We ran DFT (r2SCAN) on the complex formed by phosphorus substituting for silicon and interstitial oxygen in alpha-quartz SiO2 (net charge +1 e) and found that its O Bader charge (one atom, 0.8 Å from the defect center) is -0.82 e, its q_Bader(O) for one atom 1.8 Å from the defect center (lower of 2 distinct values at this distance) is -1.56 e, its net Bader charge of one oxygen atom located 1.8 Å from the center of the defect, for the higher-valued of 2 kinds of site there is -0.77 e, its O Bader charge (one atom, 1.9 Å from the defect center) is -1.57 e, its O Bader charge (one atom, 2.0 Å from the defect center) is -1.56 e and its Si Bader charge (one atom, 3.0 Å from the defect center) is 3.21 e. When an O atom (bonded to C) of intact adsorbed CO on (-111)-oriented monoclinic HfO2 after surface hydroxylation (2.3 × 10¹⁴ terminal and 2.3 × 10¹⁴ bridging OH groups/cm²) (at a coverage of 0.76/nm²) is calculated with r2SCAN on r2SCAN+rVV10 geometries, the atoms-in-molecules (AIM) charge on O in the ground state is -1.12 e. We ran DFT (r2SCAN) on the complex formed by nitrogen substituting for oxygen and an indium vacancy in InGaZnO4 in P2/m, monoclinic (Ga and Zn ordered in rows, charge +2, on the In site with 6 O at 2.15 to 2.21 Å and the O site with 1 Ga at 1.94 Å and 3 In at 2.21 to 2.23 Å, atom: O with 1 N at 1.27 Å and 2 In at 2.38 to 2.45 Å, 1.3 Å from the defect) and found that its QTAIM atomic charge of O in the ground state is -0.69 e and its defect-induced change in the Bader charge on oxygen is 0.59 e. When the complex formed by carbon substituting for aluminum and interstitial oxygen in α-Al2O3 (charge -1, atom: O with 1 C at 1.17 Å, part of the defect) is calculated with DFT (r2SCAN), the QTAIM atomic charge of O in the ground state is -1.13 e and the defect-induced change in the Bader charge on oxygen is 0.54 e.